Calculations on AgAl (space group I4_1/amd) with r²SCAN yield a density of states N(E) averaged over approximately EF ± 0.2 eV of 0.337 states/eV per atom and an average Fermi velocity of 10.61 10⁵ m/s.
With GGA-PBE, we obtain for the (001) surface of rock-salt YN (space group Fm-3m) (9.8 Å film) a theoretical band gap of 0.30 eV. In experiments on bulk YN (Fm-3m), the band gap is 1.5 eV.
Calculations on a nanosheet of SnPbGe6S3Se5 with GGA-PBE (remark: doubtful) yield an ionization potential of 4.66 eV.
With GGA-PBEsol, we obtain for Y2AlSi2 (space group C2/m) (+1.5% biaxial strain in the (001) plane) a length of lattice vector a of 7.066 Å, a unit cell dimension b of 8.576 Å and a lattice parameter c of 4.109 Å.
With GGA-PBE, we obtain for a neutral Cu_Ag center (next to 12 Ag) in Ag3Cu2In (space group P-6m2) (supercell of 24 atoms) an average outward breathing displacement of the defect's nearest neighbours of -0.034 Å and a largest displacement of a host atom of 0.088 Å.
With PET-OMAD-S (machine-learned potential), we obtain for a (11-20)-oriented GeSb2Se4 surface (space group R-3m) (d_slab = 3.8 Å) a surface energy γ of 0.05 J m⁻².
Calculations on Nb substituting for W (next to 4 Mo and 4 W) in Ta2W3Mo2 (space group Fmm2) (16.7% Nb) with GGA-PBEsol yield a length of lattice vector a of 3.179 Å, a unit cell dimension b of 4.531 Å, a lattice parameter c of 31.36 Å, an average bond length at the dopant site (8 nearest neighbors) of 2.750 Å and a relative variation of the volume per atom of 0.690 %.
Calculations on a sheet of LiO4I (space group I41/a) (4 layers) with HSE06@PBE yield a theoretical band gap of 3.75 eV.